DFT results

Task: estimate the HSEsol result for Bi₂SbAsSe₃Te₃ (Pm) (remark: doubtful: it includes the strain energy of another functional's geometry).
Answer: E_mix (ref. Bi₂Sb₂Se₃Te₃ and Bi₂As₂Se₃Te₃, both Pm) -8.161 meV/atom